Calculated properties

Compound  Space group  System  experiment  Functional  Remark  Result
Au$_{3}$Sb$_{4}$Sn$_{2}$  P-3m1  -  -  GGA-PBEsol  -  min. optical phonon freq. at Γ (imag. as negative) 30.73 cm⁻¹
SSeZn$_{2}$  P3m1  +2% uniaxial strain along [11-20]  -  DFT-LDA  -  min. optical phonon freq. at Γ (imag. as negative) 59.78 cm⁻¹
MgZnF4  Cmmm  +1.6% uniaxial strain along [010]  -  PET-MAD-S 1.6 (machine-learned potential)  -  min. optical phonon freq. at Γ (imag. as negative) 66.96 cm⁻¹
AuCu3-type Sn$_{3}$Y  Pm-3m  -3.6% uniaxial strain along [111]  -  r²SCAN  -  min. optical phonon freq. at Γ (imag. as negative) 63.95 cm⁻¹
Ge$_{2}$Si$_{2}$WZr  Amm2  -  -  PET-OMAD-S (machine-learned potential)  -  min. optical phonon freq. at Γ (imag. as negative) 75.89 cm⁻¹
CuSbS2  R-3m  -  -  SevenNet-0 (machine-learned potential)  -  min. optical phonon freq. at Γ (imag. as negative) -119.2 cm⁻¹
Al$_{2}$Ni  P-3m1  -2.4% uniaxial strain along [0001]  -  GGA-PBEsol  -  min. optical phonon freq. at Γ (imag. as negative) 183.4 cm⁻¹
Hf$_{2}$SSe$_{5}$Zr  P3m1  -0.5% uniaxial strain along [0001]  -  r2SCAN+rVV10  -  min. optical phonon freq. at Γ (imag. as negative) 18.95 cm⁻¹
Sr2HfNbO6  P4/mmm  -  -  SevenNet-l3i5 (machine-learned potential)  -  min. optical phonon freq. at Γ (imag. as negative) 31.98 cm⁻¹
O$_{4}$SiSn  P2$_{1}$  -  -  SevenNet-0 (machine-learned potential)  -  min. optical phonon freq. at Γ (imag. as negative) -25.30 cm⁻¹
akimotoite (MgSiO3)  R-3  -1.5% biaxial strain in the (0001) plane  -  r²SCAN  -  min. optical phonon freq. at Γ (imag. as negative) 296.9 cm⁻¹
Ge$_{3}$Si  P-6m2  -  -  r²SCAN  -  min. optical phonon freq. at Γ (imag. as negative) 50.70 cm⁻¹
CdTeMoO6  P-42_1m  -1% (001) biaxial strain  -  PBE+D3(BJ)  -  min. optical phonon freq. at Γ (imag. as negative) 42.41 cm⁻¹
GeHfO$_{4}$  Cmmm  -3% biaxial strain in the (001) plane  -  DFT-LDA  doubtful  min. optical phonon freq. at Γ (imag. as negative) 58.27 cm⁻¹
Hg4SSeTe2  R3m  -  -  PET-OMAD-S (machine-learned potential)  -  min. optical phonon freq. at Γ (imag. as negative) 13.39 cm⁻¹
CuTi  P-6m2  -0.8% biaxial strain in the (0001) plane  -  EAM (force field)  doubtful: it relaxed to a cell whose proportions differ from the given one's by over 8%  min. optical phonon freq. at Γ (imag. as negative) 113.5 cm⁻¹
CaNi$_{10}$Zr  P6/mmm  -  -  PET-OMat-S (machine-learned potential)  -  min. optical phonon freq. at Γ (imag. as negative) 80.75 cm⁻¹
BiNbSe$_{4}$  Cmmm  -  -  MACE-MPA-0 (machine-learned potential)  -  min. optical phonon freq. at Γ (imag. as negative) -77.15 cm⁻¹
AlGaInSb$_{3}$  P3m1  -  -  PET-MAD-S 1.6+D3(BJ) (machine-learned potential)  -  min. optical phonon freq. at Γ (imag. as negative) 35.07 cm⁻¹
NbO$_{6}$ScSr$_{2}$  P4/mmm  -  -  MACE-MPA-0 (machine-learned potential)  -  min. optical phonon freq. at Γ (imag. as negative) -168.4 cm⁻¹
rock-salt ScN  Fm-3m  +1% biaxial strain in the (111) plane  -  GGA-PBEsol  -  min. optical phonon freq. at Γ (imag. as negative) 293.1 cm⁻¹
anhydrite (CaSO4)  Cmcm  -  -  GGA-PBEsol  -  min. optical phonon freq. at Γ (imag. as negative) 59.87 cm⁻¹
AgCl$_{2}$Cu  P3m1  +3.6% biaxial strain in the (0001) plane  -  AM05  -  min. optical phonon freq. at Γ (imag. as negative) 15.31 cm⁻¹
InGa4N4Sb  R3m  -  -  MACE-MPA-0 (machine-learned potential)  -  min. optical phonon freq. at Γ (imag. as negative) 27.71 cm⁻¹
Zr2PbO3  P-6m2  -  -  MACE-MPA-0 (machine-learned potential)  doubtful: it relaxed to a cell whose proportions differ from the given one's by over 8%  min. optical phonon freq. at Γ (imag. as negative) -85.96 cm⁻¹
Ge5SiN8  I-4  +4.5% shear strain between [100] and [001]  -  r²SCAN  -  min. optical phonon freq. at Γ (imag. as negative) 160.7 cm⁻¹; mean high-frequency relative permittivity 5.153; mean long-wavelength refractive index 2.270
CNNbTi  P4/mmm  -  -  r²SCAN  -  min. optical phonon freq. at Γ (imag. as negative) 230.9 cm⁻¹
AgCu$_{2}$Sn  Pm  -  -  PET-OMAD-S (machine-learned potential)  -  min. optical phonon freq. at Γ (imag. as negative) 64.96 cm⁻¹
rutile (O$_{2}$Ti)  -  -2% biaxial strain in the (001) plane  unstrained O2Ti (rutile, P42/mnm): electronic permittivity 7.3 (square of refractive index), refractive index 2.616 (at 589 nm, lower of two principal indices)  GGA-PBEsol  -  min. optical phonon freq. at Γ (imag. as negative) 87.14 cm⁻¹; mean high-frequency relative permittivity 8.051; mean long-wavelength refractive index 2.837
Se$_{2}$Zr  Fm-3m  -  -  MACE-MPA-0 (machine-learned potential)  -  min. optical phonon freq. at Γ (imag. as negative) 130.4 cm⁻¹
B$_{2}$GaMn$_{2}$  Cmmm  -  -  SevenNet-l3i5 (machine-learned potential)  -  min. optical phonon freq. at Γ (imag. as negative) 157.8 cm⁻¹
AlGaNP  R3m  -  -  PET-OMAD-S (machine-learned potential)  -  min. optical phonon freq. at Γ (imag. as negative) 118.9 cm⁻¹